Task: estimate the DFT-HSE06 result for Si interstitial defect near the interface between SiO2 and the underlying Si3N4 (distance 6.6 Å into a-Si3N4 from interface 2, bonding: 4 N (q = +4), 1 H + 2 N + 1 Si (q = -2)) (remark: one site in one model; its rebonding leaves an atom further out short of a bond; the defect moves or rebonds away from this site; not converged with the cell's size; this method missed its lab check).
Answer: +2/0 CTL referenced to the VBM of amorphous Si3N4 1.92 eV, E_C − E_t (+2/0, a-Si3N4) 2.52 eV, +2/0 CTL referenced to the VBM of amorphous SiO2 4.26 eV and E_C − E_t (+2/0, a-SiO2) 3.21 eV

Q: What does PBEsol on HSE06 geometries give for an Ir_Al center in sapphire (aluminum oxide) (charge +2, spin 1, about C1 symmetry, nucleus: O with 1 Ir at 1.87 Å and 3 Al at 1.92 to 2.12 Å, 1.87 Å from the atom with the most spin)?
A: The isotropic ¹⁷O hyperfine constant A_iso is -4.59 MHz, the uniaxial hyperfine constant b of the oxygen-17 nucleus (A∥ = a + 2b) is 10.5 MHz, the nuclear quadrupole coupling constant of ¹⁷O is -3.37 MHz and the N↑ − N↓ in the atom's Voronoi cell is 0.259 electrons.

Q: What does PBEsol on HSE06 geometries give for a Ni_Zr center in m-zirconium dioxide (q = -2, S = 1, approximate C1 symmetry)?
A: The total nickel spin population is 1.58 electrons, the total oxygen spin population is 0.38 electrons and the total zirconium spin population is 0.04 electrons.

Task: estimate the rev-vdW-DF2 result for Al(C2H5)3 adsorbed on (110)-oriented, Al/Rh-terminated RhAl after prior adsorption of 9.9 F atoms per nm² (1.01 nm² of surface per periodic cell) (remark: the surface itself rearranges; the layer rearranges into a lower form than its reference; it may split as it lands; the layer has a lower arrangement that the search missed; the search may have missed a lower arrangement of the layer; may include a further rebuilding of the surface).
Answer: nearest surface Rh distance from adsorbate C 2.25 Å, length of the longest Al-C bond within the adsorbed species 2.48 Å, longest carbon-carbon bond length in the adsorbate 1.53 Å and r(C–H) within the adsorbate 1.16 Å

Task: estimate the DFT-PBEsol result for Ta on the Co site at the Σ11 (113)[1-10] symmetric tilt grain boundary in fluorite CoSi2 (solute coverage of one atom per 0.94 nm²) (remark: not checked against measurements).
Answer: segregation energy from its most stable form, off the lattice sites beside an empty Co site, in bulk CoSi2 (negative if bound) (most stable site) -1.50 eV

Task: estimate the r2SCAN+rVV10 result for a single P adatom on monolayer 1T-PtSe2 (remark: the adatom is metastable, as it's lower once it enters or rearranges the surface).
Answer: closest Se separation at the energetically most favourable adsorption site 2.21 Å, z_ad − z_top(clean) at the lowest-energy site 0.99 Å, q_Bader at the most stable adsorption site 0.26 e and unsigned Hirshfeld spin moment of the adatom in its ground-state adsorption site 0.56 μ_B

Task: estimate the HSE06-D3(BJ)//r2SCAN+rVV10 with a ωB97M-V cluster correction result for the etch step (*O)2SiF2 + HCl(g) → (*O)SiClF2 + *OH (HCl breaking the Si-O back bond; once the site has reacted with 1 HF) on a-SiO2 (1.4 free OH nm⁻²) (at the silicon atom that originally has 1.58 and 1.58 Å Si-F bonds and 1.59 and 1.61 Å Si-O bonds, losing the 1.59 Å bond, 1.45 nm² per cell) (remark: r2SCAN+rVV10 missed its lab check on barriers; one patch of a glass that a learned potential made; one site of one small amorphous model; the surface is metastable, as it has a lower form).
Answer: activation energy from the adsorbed state 1.31 eV, saddle-point energy relative to the separated-reactant asymptote 0.96 eV, ΔE‡_rev 0.74 eV and overall activation energy (maximum energy increase from any state to any subsequent state) 1.31 eV

Q: What does DFT-r2SCAN give for a Zn atom (bonded to 4 O; 3.20 Å from the defect) at an O vacancy holding one H (charge +1; as H on metal; the missing O was bonded to 2 Ga and 1 Zn; nearest metals Ga at 1.7 Å, Zn at 2.2 Å, Ga at 2.9 Å, Ga at 3.0 Å and Zn at 3.3 Å) in amorphous InGaZnO_x (In/Ga/Zn molar ratio 1/2/1) (remark: such values missed their lab check; a learned potential made the glass; includes a lasting rearrangement of the glass)?
A: The ⁶⁷Zn C_Q is -29.0 MHz and the quadrupolar asymmetry is 0.44.

Q: What does rev-vdW-DF2 give for SiHN(C(CH3)(NCH3))(CH3)* → Me-amd* + SiH* over NiSi(010), Ni/Si termination, axes b < a < c (Me-amd: N,N'-dimethylacetamidinate) (remark: not checked against measurements)?
A: The reaction energy with each species adsorbed separately is -0.56 eV.

Q: What does r2SCAN-D4//ωB97X-D3(BJ) give for the gas-phase dissociative ionization e⁻ + Pt(CO)3(PMe3) → Pt(CO)2(PMe3)⁺ + CO + 2 e⁻ (remark: not checked against measurements)?
A: The thermochemical threshold at 0 K is 7.97 eV.

Q: What does r2SCAN+rVV10 give for the nonpolar orthorhombic Pbcn polymorph of Hf0.5Zr0.5O2 in which La occupies 6.25% of the metal positions and Cl occupies 3.12% of the anion positions (zero external stress, random alloy modelled by one Hf15Zr15La2O62Cl2 SQS)?
A: The volume/cation is 37.20 Å³.

Task: estimate the PBEsol on r2SCAN geometries result for a Pt_i center in ditantalum nitride [No. 162] (remark: not checked against measurements).
Answer: solution energy of Pt relative to bulk Pt 5.71 eV